DFT results

non-crystalline InGaZnO<sub>4</sub>, Ga atom (bonded to 4 O; 3.77 Å from the defect) at an O vacancy (charge +2; the missing O was bonded to 3 In and 1 Zn; nearest metals In at 2.2 Å, In at 2.4 Å, Zn at 2.5 Å, In at 2.5 Å and Zn at 3.1 Å); LAK on r2SCAN geometries (remark: such values missed their lab check; a learned potential made the glass); C_Q (e²qQ/h) of ⁷¹Ga: -17.4 MHz